| Compound | Case | Method | Remark | Result |
|---|---|---|---|---|
| amorphous In-Ga oxide (In:Ga = 2:1) | O atom (bonded to 2 In and 2 Ga at 1.95 to 2.37 Å), defect-free, quenched sample 4 | r2SCAN | such values missed their lab check; a learned potential made the glass | C_Q (e²qQ/h) of ¹⁷O -2.24 MHz; EFG tensor asymmetry 0.36 |
| amorphous phase of In-Ga-Zn-O with 5:1:6 cation stoichiometry | O atom (bonded to 1 In, 1 Ga and 2 Zn; 3.44 Å from the defect) at interstitial H (charge +1; as a hydroxyl; nearest metals In at 2.6 Å, Zn at 2.7 Å, In at 2.8 Å, In at 2.8 Å and Ga at 2.9 Å) | HSE06 on r2SCAN geometries | such values missed their lab check; a learned potential made the glass | C_Q (e²qQ/h) of ¹⁷O -1.77 MHz |
| amorphous InGaZnO4 (a-InGaZnO4) | O atom (bonded to 3 In and 1 Zn; 2.83 Å from the defect) at an O vacancy holding one H (charge -1; as H on metal; the missing O was bonded to 2 In and 2 Zn; nearest metals Zn at 1.8 Å, Zn at 2.0 Å, In at 2.1 Å, In at 2.6 Å and Zn at 3.8 Å) | HSE06 on r2SCAN geometries | such values missed their lab check; a learned potential made the glass; it may ionize in a larger cell; metals trap two of the electrons, and in HSE06 such forms are almost never as stable as charge +1; the sign means little, as η is near 1 | C_Q (e²qQ/h) of ¹⁷O -2.47 MHz |
| amorphous Ga2O3 | O atom (bonded to 3 Ga; 2.82 Å from the defect) at an O vacancy holding one H (charge +1; as H on metal; the missing O was bonded to 3 Ga; nearest metals Ga at 1.7 Å, Ga at 1.9 Å, Ga at 2.8 Å, Ga at 2.9 Å and Ga at 3.2 Å) | r2SCAN | such values missed their lab check; a learned potential made the glass | C_Q (e²qQ/h) of ¹⁷O 4.13 MHz; EFG tensor asymmetry 0.17 |